Computed values

| crystal | system | theory | remark | result |
|---|---|---|---|---|
| Si vacancy near the HfSiO4/Si(001) interface | on the Si side, 3.1 Å from interface 1 (HfSiO4 on the top (001) face of Si), site with 4 Si nearest neighbors | DFT-HSE06 | one site in one model; one charge is only metastable; includes a wider rearrangement of the stack; the defect moves or rebonds away from this site; this method missed its lab check | 0/-1 trap level above the silicon valence band edge 1.36 eV; separation of the Si conduction-band bottom from the 0/-1 charge-state transition level, E_CBM − ε -0.23 eV; thermodynamic charge-state transition energy (0/-1) measured from the valence band top of amorphous HfSiO4 4.14 eV; energy from the 0/-1 transition level up to the amorphous HfSiO4 CBM 1.75 eV |
| near-interface O vacancy in Si4O5N2/Si(001) | 4.8 Å from interface 2 in a-Si4O5N2, coordinated by 2 Si | TASK | one site in one model; one charge is only metastable; the carrier is trapped on other atoms nearby; its rebonding leaves an atom further out short of a bond; the same calculation in HSE06 missed its lab check | +1/0 trap level above the silicon valence band edge -1.01 eV |
| H-decorated P_Si near the (001) Si–SiO2 interface | 2.7 Å from interface 1 on the Si side | TASK | one site in one model; one charge is only metastable; includes a wider rearrangement of the stack; its depth differs with its charge; the same calculation in HSE06 missed its lab check | +2/0 trap level above the silicon valence band edge -1.06 eV; +1/0 trap level above the silicon valence band edge -2.26 eV |
| C on Si's site with added H near the interface of HfO2 on Si(001) | 3.2 Å into the Si from interface 1, the upper (001) face of Si against HfO2 | DFT-HSE06 | one site in one model; a metastable level; this method missed its lab check | 0/-1 trap level above the silicon valence band edge 0.66 eV |